* monoclinic Ga₂O₃, complex of zinc on the gallium site and an interstitial lithium atom (Zn_Ga–Liᵢ), charge +1, spin 1/2, on the Ga site with 4 O at a mean 1.84 Å, about C1 symmetry, nucleus: Ga with 4 O at 1.82 to 1.88 Å, 3.12 Å from the atom with the most spin: DD-PBE0 on HSE06 geometries ⁶⁹Ga nuclear quadrupole coupling eQV_zz/h 22.6 MHz, N↑ − N↓ in the atom's Voronoi cell -0.004 electrons
* wurtzite GaN (space group P63mc), Ca on Ga's site next to Fe on Ga's site, charge 0, spin 2, about Cs symmetry, nucleus: Ga with 4 N at 1.94 to 1.97 Å, 3.16 Å from the atom with the most spin, mean of 2 alike: DD-PBE0 on HSE06 geometries ⁶⁹Ga nuclear quadrupole coupling eQV_zz/h 7.88 MHz, N↑ − N↓ in the atom's Voronoi cell 0.009 electrons
* monoclinic ZrO2 (space group P21/c), Ga on Zr's site next to Nb on Zr's site, charge +1, spin 1/2, about C1 symmetry, nucleus: Ga with 6 O at 1.91 to 2.15 Å, part of the defect, 2.15 Å from the atom with the most spin: HSE06 (remark: a lower, rearranged state exists) ⁶⁹Ga nuclear quadrupole coupling eQV_zz/h 22.2 MHz, EFG asymmetry parameter η 0.77, N↑ − N↓ in the atom's Voronoi cell -0.007 electrons, local s-channel spin population (PAW-sphere projection) -0.003 electrons, p-projected spin magnetization within the atom's PAW sphere -0.005 electrons, integrated d spin density inside the atomic PAW sphere -0.001 electrons
* InGaZnO4 (space group P2/m), Co on Ga's site, Ga and Zn ordered in rows, charge -1, spin 3/2, about Cs symmetry, nucleus: Ga with 5 O at 1.85 to 2.20 Å, 3.31 Å from the atom with the most spin, mean of 2 alike: r2SCAN on HSE06 geometries (remark: the sign means little, as η is near 1) ⁶⁹Ga nuclear quadrupole coupling eQV_zz/h -15.2 MHz